Simulation summary

Formula, Space group, Method, Remark, Result
Pm(SO4)F, Pnma, r²SCAN, 4f levels left out, calculated least direct gap 6.66 eV
Y2Mg3UN6, C2/m, HSE, -, calculated least direct gap 2.65 eV; calculated band gap with spin-orbit coupling 2.51 eV; calculated least direct gap with spin-orbit coupling 2.51 eV
CmOBr, "P4/nmm, no. 129", HSE, -, calculated least direct gap 5.25 eV; calculated band gap with spin-orbit coupling 4.92 eV
ZnIn2Te3Se, P1, HSE, -, calculated least direct gap 1.65 eV; calculated band gap with spin-orbit coupling 1.40 eV; calculated least direct gap with spin-orbit coupling 1.40 eV